Within DFT-r2SCAN, the (001) surface of TiV3 (Cmcm) (8.4 Å film) is found to have a mean nearest-neighbour distance of 2.408 Å, a height difference between the highest and lowest nuclei in the film of 6.392 Å and a minimum interatomic distance of 2.325 Å.